Simulation summary

AlOCl [Pmmn]; r2SCAN meta-GGA; cohesive energy E_coh: 5.20 eV/atom
Tl6SeI4 [No. 128]; r2SCAN meta-GGA; cohesive energy E_coh: 2.51 eV/atom
Ge; r2SCAN+rVV10; cohesive energy E_coh: 4.06 eV/atom; vs measured: cohesive energy = 377 kJ/mol (heat of atomization)
auricupride (AuCu3); r2SCAN+rVV10; cohesive energy E_coh: 4.09 eV/atom
Th3P4-type La3S4; r2SCAN meta-GGA; cohesive energy E_coh: 5.84 eV/atom; vs measured: cohesive energy = 971.2 kcal/mol
α-Sn2Hg3K2S8; r2SCAN meta-GGA; cohesive energy E_coh: 2.85 eV/atom
fluorite EuF2; r2SCAN+rVV10; cohesive energy E_coh: 5.52 eV/atom
monoclinic NiNaO2; r2SCAN meta-GGA; cohesive energy E_coh: 4.25 eV/atom
β-FeNaO2; r2SCAN+rVV10; cohesive energy E_coh: 4.75 eV/atom
pyrite-type RuS2 [No. 205]; r2SCAN meta-GGA; cohesive energy E_coh: 4.75 eV/atom; vs measured: cohesive energy = 4.87 eV per atom (heats of formation)
scheelite-type WPbO4; r2SCAN+rVV10; cohesive energy E_coh: 5.92 eV/atom
PbAlO4B [No. 62]; r2SCAN+rVV10; cohesive energy E_coh: 6.08 eV/atom
B2 TiOs [Pm-3m]; r2SCAN meta-GGA; cohesive energy E_coh: 7.17 eV/atom
defect chalcopyrite Ga2CdS4 [No. 82]; r2SCAN meta-GGA; cohesive energy E_coh: 3.50 eV/atom
VKO3 [No. 57]; r2SCAN meta-GGA; cohesive energy E_coh: 5.35 eV/atom
pseudo-hollandite Cr5TlSe8; r2SCAN+rVV10; cohesive energy E_coh: 3.87 eV/atom
Heusler SnVFe2; r2SCAN meta-GGA; cohesive energy E_coh: 4.25 eV/atom
CsBiGeS4 [P21/c]; r2SCAN meta-GGA; cohesive energy E_coh: 3.44 eV/atom
rock-salt CsH [No. 225], structure relaxed with r2SCAN+rVV10; AFQMC; cohesive energy E_coh: 1.85 eV/atom; vs measured: cohesive energy = 82 kcal/mol, or 1.78 eV per atom (atomization energy per formula unit)
Ta3N5 [Cmcm]; r2SCAN+rVV10; cohesive energy E_coh: 7.44 eV/atom
Co3Lu [No. 166]; r2SCAN meta-GGA; cohesive energy E_coh: 4.79 eV/atom
MnP-type NiSi [Pnma]; r2SCAN meta-GGA; cohesive energy E_coh: 5.12 eV/atom
beta-SrCN2 [R-3m]; r2SCAN meta-GGA; cohesive energy E_coh: 5.72 eV/atom
ε-FeSi [P213]; r2SCAN+rVV10; cohesive energy E_coh: 5.17 eV/atom
spinel CuRh2S4 [Fd-3m]; r2SCAN meta-GGA; cohesive energy E_coh: 4.36 eV/atom
cubic Laves phase Ir2La; r2SCAN meta-GGA; cohesive energy E_coh: 6.83 eV/atom
double perovskite NbInCa2O6; r2SCAN+rVV10; cohesive energy E_coh: 6.05 eV/atom
cotunnite-type BaH2, at the r2SCAN geometry; AFQMC; cohesive energy E_coh: 2.78 eV/atom
hübnerite (WMnO4); r2SCAN+rVV10; cohesive energy E_coh: 6.22 eV/atom
α-Ti3SiC2; r2SCAN meta-GGA; cohesive energy E_coh: 6.59 eV/atom
CaCl2-type CaBr2 [Pnnm]; r2SCAN meta-GGA; cohesive energy E_coh: 3.89 eV/atom; vs measured: cohesive energy = 263.8 kcal/mol (298 K)
h-MnLuO3 [No. 185]; r2SCAN meta-GGA; cohesive energy E_coh: 6.21 eV/atom